Calculated properties

According to PET-OMAD-S (machine-learned potential), ordered InAs₀.₅Sb₀.₅ (P3m1) has a shear modulus (Hill average) of 19.94 GPa, a Young's modulus (Hill average) of 52.15 GPa, an elastic constant C11 of 71.32 GPa, an elastic constant C12 of 34.52 GPa, an elastic constant C13 of 26.83 GPa and an elastic constant C33 of 87.69 GPa. According to GGA-PBE, the (111) surface of Co (Fm-3m) (6.1 Å film) has a surface energy of 2.1 J/m². In experiments on Co (Fm-3m), the mean surface energy is 1.95 J/m² (solid-vapour, near melting point). According to DFT-LDA, Ni₄InSb (P6̄m2) (remark: doubtful: it includes the strain energy of another functional's geometry) has a formation energy of 0.0 eV per atom. At the r2SCAN meta-GGA level, ThReB₄ (Cmmm) shows a lattice constant a of 7.479 Å, a lattice constant b of 9.571 Å and a lattice constant c of 3.739 Å. At the GGA-PBE level, a (10-10) film of NbN (about 8 Å thick, with Ta for the outermost Nb) shows a mean distance to the nearest neighbour of 2.149 Å, a height between the outermost atoms of 6.431 Å and a distance from a replaced site to the nearest atom of the rest of the film of 2.117 Å. According to r2SCAN meta-GGA, ordered Ta₀.₅Nb₀.₅ (Pm3̄m) has a transverse speed of sound in a polycrystal of 2.033 km/s and an elastic Debye temperature of 259.7 K. In experiments on Ta0.5Nb0.5 (alloy, Im-3m), the Debye temperature is 261 K. According to GGA-PBEsol, a hafnium dopant on a titanium site (Hf_Ti) in C54 TiSi₂ (substitution level 1/12) has a lattice constant a of 4.783 Å, a lattice constant b of 8.211 Å, a lattice constant c of 8.535 Å, a mean distance from the doped site to its 10 nearest neighbours of 2.715 Å and a change in volume per atom of 1.287 %. According to GGA-PBEsol, a neutral Mg-on-Li antisite (site 1 of 6) in Li11Mg (P-6m2) (48-atom cell) has a density of states within about 0.4 eV of the Fermi level of 0.445 states/eV per atom. At the MACE-MPA-0 (machine-learned potential) level, Ta₂WN₃ (R32) shows a volume of 10 Å³ per atom. According to GGA-PBE, NaCrO₂ (C2/m) has a largest spin moment on one atom of 2.733 μB. At the GGA-PBE level, the (010) surface plane of Cu₃AlIn₂O₆ (C2/m) (film thickness 9.5 Å) shows an electron affinity of 3.7 eV. At the PET-OMat-S (machine-learned potential) level, the (001) surface plane of WGe₂ (I4/mmm) (film thickness 4.1 Å) shows a surface energy of 1.3 J/m². At the DFT-LDA level, a cadmium dopant on a magnesium site (Cd_Mg) (site 3 of 3) in LiMg₇ (P6̄m2) (+0.5% (0001) epitaxial strain, dopant fraction 1/21) (remark: doubtful: it includes the strain energy of another functional's geometry) shows a substitution energy of -0.3 eV. At the GGA-PBE level, a neutral chlorine vacancy (V_Cl) in vacancy-ordered double perovskite Rb₂TeCl₆ (cell size N_atoms = 36) shows a mean outward shift of the defect site's first shell of neighbours of -0.339 Å and a largest shift of a host atom of 0.339 Å. At the GGA-PBE level, the (111) surface of L12 MnNi3 (Pm-3m) (4.1 Å film) shows a work function of 4.7 eV. At the PBE+D3(BJ) level, the (112̄0) surface plane of ordered Ga₀.₆Al₀.₄As₀.₆Sb₀.₄ (R3m) (film thickness 4.1 Å) shows an ionization energy of 5.1 eV.